DFT results

- CsRbPb₂Cl₆ (P4/mmm): MACE-MPA-0+D3(BJ) (machine-learned potential) G_VRH 9.62 GPa, E_Hill 25.37 GPa, elastic constant C11 51.35 GPa, elastic constant C12 9.84 GPa, elastic constant C13 9.01 GPa, elastic constant C33 51.10 GPa
- SrNdV₂O₅ (P4/mmm): PET-OMat-S (machine-learned potential) G_VRH 52.86 GPa, E_Hill 140.3 GPa, elastic constant C11 224.8 GPa, elastic constant C12 162.6 GPa, elastic constant C13 75.87 GPa, elastic constant C33 179.2 GPa
- Cu₆PAs (P4/mmm): PET-OMAD-S (machine-learned potential) G_VRH 37.62 GPa, E_Hill 103.4 GPa, elastic constant C11 189.3 GPa, elastic constant C12 107.0 GPa, elastic constant C13 111.3 GPa, elastic constant C33 195.9 GPa
- Fe4SnSi3 (R3): SevenNet-0 (machine-learned potential) G_VRH 45.62 GPa, E_Hill 124.3 GPa, elastic constant C11 205.7 GPa, elastic constant C12 112.7 GPa, elastic constant C13 124.0 GPa, elastic constant C33 232.7 GPa
- Mg₇V (I4/mmm): PET-OMat-S (machine-learned potential) (remark: doubtful) G_VRH 16.24 GPa, E_Hill 43.66 GPa, νH 0.344, isotropic aggregate VP 5.662 km/s, polycrystalline shear wave velocity 2.762 km/s, Debye temperature (elastic) 332.0 K
- CoCu (P6₃/mmc): MACE-MPA-0 (machine-learned potential) G_VRH 70.91 GPa, E_Hill 186.8 GPa, elastic constant C11 307.0 GPa, elastic constant C12 170.2 GPa, elastic constant C13 78.19 GPa, elastic constant C33 281.0 GPa
- LaAlTa₂O₈ (C2): MACE-MPA-0 (machine-learned potential) G_VRH 53.22 GPa, E_Hill 133.7 GPa, νH 0.256, isotropic aggregate VP 4.923 km/s, polycrystalline shear wave velocity 2.819 km/s, Debye temperature (elastic) 391.1 K
- MgNiF₄ (Cmmm): PET-OMat-S (machine-learned potential) G_VRH 38.90 GPa, E_Hill 103.2 GPa